free-standing (011)-oriented film of polar orthorhombic HfO2 (Pmn21, 5 cation layers thick), indexed on a 3.4 × 5.1 × 3.8 Å cell, with 1 HF taken up on each face per 43 Å² cell, faces named by its polarization as cut by r²SCAN+rVV10 (remark: not checked against measurements; the film left that phase as it relaxed, and what it became depends on the search) => mean bond length of F bound to 1 cation (at the polarization's positive face) 1.97 Å, mean Bader charge of F bound to 1 cation (at the polarization's positive face) -0.74 e, mean bond length of O bound to 3 cations (at the polarization's positive face) 2.12 Å, mean Bader charge of O bound to 3 cations (at the polarization's positive face) -1.32 e, mean bond length of O bound to 4 cations (at the polarization's positive face) 2.18 Å, mean Bader charge of O bound to 4 cations (at the polarization's positive face) -1.35 e